Simulation summary

compound  system  functional  remark  stable charge state across the band gap of bixbyite In₂O₃ [e]
interstitially incorporated H close to where an amorphous Al₂O₃ film meets bixbyite-phase In₂O₃(001)  at a depth of 2.3 Å inside bixbyite In₂O₃ measured from interface 1, with 1 O bond(s) in the +1 charge state and 2 In bond(s) in the -1 charge state  TASK  one site in one model; shallow levels aren't counted  1